First-principles data

We ran PET-OMat-S (machine-learned potential) on ordered Ta0.5Nb0.5CrCo in Imm2 and found that its lowest zone-centre optic mode frequency (negative when imaginary) is 106.7 1/cm. When Y5NiSe4 in I4/m is calculated with MACE-MPA-0 (machine-learned potential), the lowest zone-centre optic mode frequency (negative when imaginary) is 71.51 1/cm. We ran DFT-LDA on TaCo2 in Fd-3m (remark: doubtful) and found that its lowest zone-centre optic mode frequency (negative when imaginary) is -80.22 1/cm. We ran PET-OMat-S (machine-learned potential) on CoNiRhSe4 in Cm and found that its lowest zone-centre optic mode frequency (negative when imaginary) is 51.51 1/cm. We ran r2SCAN+D3(BJ) on C50H60N4S2 in P-1 (under 2 GPa) and found that its lowest zone-centre optic mode frequency (negative when imaginary) is 37.59 1/cm. We ran DFT (r2SCAN) on CoAu7 in Fm-3m (remark: not the ground state) and found that its lowest zone-centre optic mode frequency (negative when imaginary) is 37.60 1/cm. We ran DFT (PBEsol) on Sr4Zn in I4/mmm and found that its lowest zone-centre optic mode frequency (negative when imaginary) is 41.95 1/cm. We ran DFT (PBEsol) on ordered Hf1.5Ti1.5Ru2Ir in P4/mmm and found that its lowest zone-centre optic mode frequency (negative when imaginary) is 69.37 1/cm. We ran SevenNet-l3i5+D3(BJ) (machine-learned potential) on Sr2LaNbO6 in C2/m and found that its lowest zone-centre optic mode frequency (negative when imaginary) is 21.65 1/cm. We ran rVV10 on PSiF7 in P-1 and found that its lowest zone-centre optic mode frequency (negative when imaginary) is 41.50 1/cm. We ran PET-OMat-S (machine-learned potential) on RuZrVN2 in R3m and found that its lowest zone-centre optic mode frequency (negative when imaginary) is 102.2 1/cm. When Ir3Se2Te4 in C2/m is calculated with PET-OMat-S (machine-learned potential), the lowest zone-centre optic mode frequency (negative when imaginary) is 59.19 1/cm. We ran r2SCAN+D3(BJ) on C2H7ClN4O5 in P21/c (at 2 GPa) and found that its lowest zone-centre optic mode frequency (negative when imaginary) is 64.22 1/cm. When Ga4AlInN6 in Cmmm (+1.6% uniaxial strain along [001], other dimensions held) is calculated with DFT (r2SCAN), the lowest zone-centre optic mode frequency (negative when imaginary) is -101.6 1/cm. When LaCoSn in P4/nmm is calculated with MACE-MPA-0 (machine-learned potential), the lowest zone-centre optic mode frequency (negative when imaginary) is 53.14 1/cm. We ran SevenNet-0 (machine-learned potential) on Hf2Rh in I4/mmm and found that its lowest zone-centre optic mode frequency (negative when imaginary) is 76.24 1/cm. When CaPt2GaPb in P4/nmm is calculated with MACE-MPA-0 (machine-learned potential), the lowest zone-centre optic mode frequency (negative when imaginary) is 22.45 1/cm. When H8NC3Cl in P2_1/c is calculated with r2SCAN+D3(BJ)-ATM, the lowest zone-centre optic mode frequency (negative when imaginary) is 31.98 1/cm, the one-third of the trace of the high-frequency dielectric tensor is 2.490 and the n_avg (long-wavelength limit, mean over directions) is 1.578. We ran DFT (PBEsol) on BaAu2Si in P6_3/mmc and found that its lowest zone-centre optic mode frequency (negative when imaginary) is 34.20 1/cm. When HfAl3C2N2 in C2/m is calculated with PET-OMat-S (machine-learned potential), the lowest zone-centre optic mode frequency (negative when imaginary) is -127.0 1/cm. We ran PET-OMat-S (machine-learned potential) on Ba2Co3Sb2O2 in I4/mmm (remark: doubtful: it relaxed to a cell whose proportions differ from the given one's by over 8%) and found that its lowest zone-centre optic mode frequency (negative when imaginary) is 68.17 1/cm. We ran PET-OMat-S (machine-learned potential) on Ta5W3 in Im-3m and found that its lowest zone-centre optic mode frequency (negative when imaginary) is 113.9 1/cm. When Re5Fe3 in Cmmm is calculated with DFT-LDA, the lowest zone-centre optic mode frequency (negative when imaginary) is 85.79 1/cm. We ran EAM (force field) on Ti4FePd3 in P4/mmm and found that its lowest zone-centre optic mode frequency (negative when imaginary) is 60.38 1/cm.